Calculated properties

Compound; System; Functional; Remark; E_slab+ads − E_slab − E_ads,free [eV]
CF2 adsorbed on Ge(110)-(1×1)-H with monolayer H termination of the top Ge atoms; intact molecule, surface coverage 0.74 nm^-2; ωB97M-V//r2SCAN+rVV10; "not checked against measurements; at best metastable, as a reacted form is lower in r2SCAN+rVV10"; 0.43